compound, space group, functional, ΔE_f [eV atom⁻¹]
La3RuN4F, #140, r²SCAN+rVV10, -1.58
CaRh3Ga2, #191, r²SCAN, -0.70
LaAu2Hg3, P6/mmm, r²SCAN, -0.33
CaAlSiO3N, Pnma, r²SCAN, -2.57
Zr4Au2B, Fd-3m, PBEsol, -0.52
Zn2SnSb2I2, #115, r²SCAN+rVV10, -0.31
Ca2Se7O16, #1, r²SCAN, -1.21
Er10Pb4C3, #139, r²SCAN, -0.75
Na5Sr2N, #166, r²SCAN, -0.25
Na6Cu3Ti2SnO12, C2/m, r²SCANh, -1.98
V3CrCoB4, #8, r²SCAN, -0.65
ZrCoSb, P63mc, r²SCAN, -0.60